Calculated properties

DFT (r2SCAN) run on tetragonal silicon(IV) oxide (P4₁2₁2), α-cristobalite, uniaxial tension along [001], other stresses relaxed (remark: past the first instability in r2SCAN) finished: volume change (at 30% tensile strain) = 22.9 %, volume change (at 32.5% tensile strain) = 23.4 %, volume change (at 35% tensile strain) = 24.2 %, volume change (at 37.5% tensile strain) = 24.8 %, volume change (at 40% tensile strain) = 25.7 %, volume change (at 42.5% tensile strain) = 26.6 %
DFT (r2SCAN) run on tetragonal Ta₄N₅ (I4/m), Oᵢ migration, highest saddle for diffusion along [001], O coordinated by 1 N, host N off lattice sites finished: shortest O-N distance = 1.36 Å, distance of O from the nearest ideal N site (a vacated one) = 0.75 Å, length of O's hop = 1.09 Å
LAK on r2SCAN geometries run on amorphous indium-gallium oxide (1:2 In:Ga), Ga atom (neighbours O at 1.87, 1.90, 1.98, 2.00 and 2.09 Å; nearest metal In at 3.08 Å; 2.7 Å from the defect) at interstitial H (charge +1; as a hydroxyl; nearest metals Ga at 2.3 Å, In at 2.4 Å, In at 2.6 Å, Ga at 2.7 Å and In at 2.9 Å) (remark: such values missed their lab check; a learned potential made the glass) finished: quadrupole coupling C_Q of ⁷¹Ga = 12.4 MHz, field-gradient asymmetry η = 0.52
hybrid DFT (HSE06) run on a Si dangling bond (backed by two Si and one Ge) with added F near the interface of HfO2/SiO2 on Si0.5Ge0.5(001) strained to Si, 0.6 Å into the Si0.5Ge0.5 from interface 4, the lower (001) face of Si0.5Ge0.5 against SiO2 (remark: one site in one model; the site was built around H, so may be tight; a lower structure may be missing; not checked against measurements) finished: binding energy (positive if bound) relative to a free F atom (charge 0 before and after) = 5.34 eV, binding energy (positive if bound) relative to a free F atom (Fermi level at the VBM of Si0.5Ge0.5) = 5.34 eV, binding energy (positive if bound) relative to a free F atom (Fermi level at mid-gap of Si0.5Ge0.5) = 5.27 eV, binding energy (positive if bound) relative to a free F atom (Fermi level at the CBM of Si0.5Ge0.5) = 4.90 eV
DFT (r2SCAN) run on amorphous indium-zinc oxide (1:2 In:Zn), O atom (bonded to 1 In and 3 Zn; 2.72 Å from the defect) at an O vacancy holding one H (charge +1; as H on metal; the missing O was bonded to 1 In and 3 Zn; nearest metals Zn at 1.7 Å, In at 1.9 Å, Zn at 2.2 Å, Zn at 2.7 Å and In at 3.3 Å) (remark: such values missed their lab check; a learned potential made the glass) finished: quadrupole coupling C_Q of ¹⁷O = -3.57 MHz, field-gradient asymmetry η = 0.85
PBEsol on r2SCAN+rVV10 geometries run on freestanding (100)-oriented film of rocksalt MgO (Fm-3m, 7 cation layers thick), dopants in the surface cation layer: 1 Ba for Mg in a bare 3×3 cell of 79 Å² (remark: the same calculation in r2SCAN+rVV10 missed its lab check) finished: segregation energy from the film's middle (negative if favorable) = -5.022 eV per Ba
r2SCAN+rVV10//rev-vdW-DF2 run on N₂H₄* → NH₂NH* + H* on Ru(0001) precovered with 5.9 C₂H₅/nm², lateral cell area: 1.02 nm² (remark: not checked against measurements) finished: reaction energy (each species adsorbed separately) = -0.93 eV
RPBE//rev-vdW-DF2 run on reaction Cu(hfac)(vtms)* → Cu(vtms)* + hfac* on Al/Cu-terminated θ-CuAl2(101), hfac: hexafluoroacetylacetonate, vtms: vinyltrimethylsilane, SiC5H12 (remark: the top lies below the separated reactants or products) finished: activation barrier from the adsorbed reactant = -0.06 eV, energy of the transition state relative to the gas-phase reactant = -0.27 eV
PBEsol (partly with r2SCAN force constants) + T-matrix and Boltzmann transport run on 3C-SiC (F-43m), Co on Si's site, neutral, 1 unpaired electron (remark: the same calculation in r2SCAN missed its lab check; leaves out scattering by the defect's spin or reorientation; rough, as its spin state depends on the k-points; rough, as an atom is too loosely held to be harmonic) finished: lattice thermal conductivity at 300 K (1e17 defects/cm³) = 471 W/(m K), lattice thermal conductivity at 300 K (1e18 defects/cm³) = 412 W/(m K), lattice thermal conductivity at 300 K (1e19 defects/cm³) = 261 W/(m K), lattice thermal conductivity at 300 K (1e20 defects/cm³) = 88.3 W/(m K)
transition-state theory on rev-vdW-DF2//r2SCAN+rVV10 run on Ge(111) with one H on each top Ge atom, etch step (*Ge)3GeCl + HF(g) → (*Ge)2GeClF + *GeH (HF breaking the Ge-Ge back bond), A = 1.25 nm² per surface cell (remark: r2SCAN+rVV10 missed its lab check on barriers) finished: log10 of the rate of crossing the barrier in s⁻¹ (from the gas at 1 Torr, per free site, 25 °C) = -26.4, log10 of the rate of crossing the barrier in s⁻¹ (from the gas at 1 Torr, per free site, 250 °C) = -13.9, log10 of the rate of crossing the barrier in s⁻¹ (from the gas at 1 Torr, per free site, 600 °C) = -7.1, log10 of the rate constant of crossing the barrier in s⁻¹ (from the adsorbed state, 25 °C) = -21.3, log10 of the rate constant of crossing the barrier in s⁻¹ (from the adsorbed state, 250 °C) = -7.1
DFT (r2SCAN) run on vacancy-compensated Sr-doped Pca2₁ HfO₂, Sr on 6.25% of cation sites and vacancies on 3.12% of O sites, (001)-oriented film at +2% epitaxial strain, biaxial, one Hf₃₀Sr₂O₆₂ special quasirandom structure, uniform switching through the Pbcm phase, oxygen ions passing through the cation planes (remark: the same calculation in r2SCAN+rVV10 missed its lab check; real films switch at far lower fields) finished: intrinsic coercive field from the path's steepest slope (forward) = 18.4 MV/cm, intrinsic coercive field from the path's steepest slope (backward) = 18.4 MV/cm
PBEsol on rescaled r2SCAN geometries run on tetragonal titanium trialuminide (I4/mmm), freestanding 2.28-nm-thick (112)-oriented thin film, D022-type, 10 atomic planes (remark: not checked against measurements) finished: excess energy over the bulk crystal (0 K) = 0.143 eV/atom, excess energy per nominal surface area (0 K) = 1.68 J/m²
ωB97X-D3(BJ) run on vapor-phase conversion of Nb(CH₃)₃Cl₂ and CH₃ into Nb(CH₂)(CH₃)₂Cl₂ and CH₄ by an abstraction mechanism finished: C-H distance (new bond in the second product) = 1.10 Å, C-H Mayer bond order (new bond in the second product) = 1.00, Hirshfeld charge on the C in the second product = -0.17 e
DFT (r2SCAN) run on β-Si3N4 (P63/m), Ge on Si's site next to Ge on Si's site, charge -2 finished: Bader charge of N (one atom 3.2 Å from the defect's centre) = -2.33 e, Bader charge of Si (mean over 3 atoms 3.5 Å from the defect's centre) = 3.10 e, Bader charge of N (one atom 3.6 Å from the defect's centre) = -2.13 e, Bader charge of Si (one atom 3.6 Å from the defect's centre) = 3.09 e, Bader charge of Si (one atom 3.8 Å from the defect's centre) = 3.11 e
r2SCAN+rVV10 run on Fe(001)/P4mm-PbTiO₃(001)/Fe(001) junction in short circuit, thickness 17 cation planes, PbO on both faces, bcc Fe strained to fit the film, abrupt monodomain, plane 1 at the interface the polarization points away from (remark: not checked against measurements) finished: out-of-plane polar cation-anion offset in cation plane 1 = 0.43 Å, out-of-plane polar cation-anion offset in cation plane 2 = 0.27 Å, out-of-plane polar cation-anion offset in cation plane 3 = 0.42 Å, out-of-plane polar cation-anion offset in cation plane 4 = 0.30 Å, out-of-plane polar cation-anion offset in cation plane 5 = 0.40 Å, out-of-plane polar cation-anion offset in cation plane 6 = 0.30 Å
PBEsol ΔSCF on r2SCAN+rVV10 geometries run on hydroxylated monoclinic HfO2(-111), with 2.3 terminal OH and 2.3 bridging OH per nm², surface Hf atom (bonded to 5 O, and to Cl of the adsorbate; 1.6 Å below the adsorbate-free surface's top heavy atom) beside intact adsorbed WCl6, coverage 0.76 per nm² (remark: its lab check passed, but had no case like this; at best metastable, as a reacted form is lower; a bond of the surface opens; less sure for a transition metal in a compound) finished: core-level Hf 4f7/2 binding-energy shift (relative to the substrate's own line) = 0.15 eV
BEEF-vdW on rev-vdW-DF2 geometries run on bare Ir(111), ordered monolayer of the carboxylic acid C3H6O2 (R-COOH → RCOO* + ½ H2, R = ethyl), 5.24 molecules per nm², 1 per cell (remark: this kind of calculation missed its lab check; such changes were mostly too negative) finished: change in work function on coating = -2.11 eV
r2SCAN+rVV10 run on polar Pca2_1 Hf₀.₅Zr₀.₅O₂(001) slab between the Ti faces of two TiN(111) electrodes shorted together, 8 cation planes thick, ordered alloy, rock-salt TiN strained to fit the film, abrupt single-domain model, polarization counted from cubic fluorite, with Ta in place of all the outermost cations and 1/2 O added for each outermost cation at its top interface, polarized away from the top interface (remark: not checked against measurements; the film became distorted at an interface) finished: out-of-plane zero-field polarization of the structure in the film's middle (counted from cubic fluorite) = 45.4 μC/cm², electric displacement field in the film's middle = 42.9 μC/cm², out-of-plane strain in the film's middle (relative to the bulk at the same in-plane lattice) = 0.3 %, mean out-of-plane polar cation-anion offset in the bulk = 0.29 Å
r2SCAN+rVV10 run on S-substitutional Ni in freestanding ML 1T-SnS₂ (remark: the same atoms are lower as another defect; such values missed their lab check) finished: transition level above valence band (+2/+1) = -0.33 eV, transition level below conduction band (+2/+1) = 2.29 eV, transition level relative to the vacuum level (+2/+1) = -7.45 eV, transition level above valence band (+1/0) = 0.89 eV, transition level below conduction band (+1/0) = 1.07 eV, transition level relative to the vacuum level (+1/0) = -6.23 eV
HSE06 ΔSCF run on SiO2 on Si(110), O atom (bonded to 3 Si at 1.75 to 1.81 Å; 2.5 Å from the defect's centre; 0.4 Å into the Si from the interface) at interstitial H (charge +1; 0.1 Å into the amorphous SiO2 from the interface) in a stack (remark: atoms' shifts narrowly missed their lab check; one small model of the interface) finished: core-level O 1s binding-energy shift (relative to the same atom without the defect) = 2.27 eV
DFT (r2SCAN) run on amorphous Ga-Zn oxide (Ga:Zn = 1:2), Zn atom (neighbours O at 1.92, 2.01 and 2.03 Å; nearest metal Zn at 2.80 Å; 1.88 Å from the defect) at an O vacancy with one H 2.9 Å away (charge 0; as H on metal; the missing O was bonded to 1 Ga and 3 Zn; the metals nearest to the vacant site are Zn at 1.7 Å, Zn at 1.9 Å, Ga at 3.4 Å, Zn at 3.4 Å and Ga at 3.6 Å) (remark: a learned potential made the glass; this form is never the stable one in HSE06) finished: net s spin on the atom (in its PAW sphere) = 0.066 electrons, net p spin on the atom (in its PAW sphere) = 0.051 electrons, net d spin on the atom (in its PAW sphere) = -0.003 electrons
DD-PBE0 on HSE06 geometries run on wurtzite aluminium nitride (P6₃mc), B(Al)-Mg(Al) pair, charge 0, spin 1/2, about Cs symmetry, nucleus: Al with 4 N at 1.84 to 1.89 Å, 1.89 Å from the atom with the most spin, mean of 2 alike finished: quadrupole coupling eQVzz/h of ²⁷Al = 4.83 MHz, net spin on the atom (in its Voronoi cell) = 0.000 electrons
optB88-vdW//rev-vdW-DF2 run on CH3N(CH3)CH2CH2N adsorbed on Al-terminated Ni2Al3(10-11) (remark: the same calculation in rev-vdW-DF2 missed its lab check) finished: formation energy (against CH4(g), NH3(g) and H2(g)) = 1.57 eV
a mean-field microkinetic model on RPBE//rev-vdW-DF2 (worse than guessing on published processes) run on thermal ALD of Mo on Mo(111) from MoF6, then Si2H6, doses: 10 Pa for 2 s then 100 Pa for 10 s, with 5 s purges (remark: this model missed its lab check; some by-products' volatility is assumed; saturation is unsure, as dense layers rebuild the surface; etching; that may be false, as this functional puts deposition too far uphill) finished: net Mo growth per cycle (300 °C) = -120 atoms/nm², net Mo growth per cycle (400 °C) = -410 atoms/nm²